DFT results

crystal & space group & method & average hole effective mass (G0W0) [mₑ] \\
\hline
Cd3Te2Se & Cc & G0W0@r2SCAN, with spin-orbit coupling where it matters, averaged at 300 K, over all directions & 0.536 \\
ordered GaSb0.5P0.5 & I-42d & G0W0@r2SCAN, with spin-orbit coupling where it matters, averaged at 300 K, over all directions & 0.394 \\
Pb3Ga3SbSi2O14 & P321 & G0W0@r2SCAN, with spin-orbit coupling where it matters, averaged at 300 K, over all directions & 1.65 \\
ilmenite CdSnO3 & R-3 & G0W0@r2SCAN, with spin-orbit coupling where it matters, averaged at 300 K, over all directions & 3.28 \\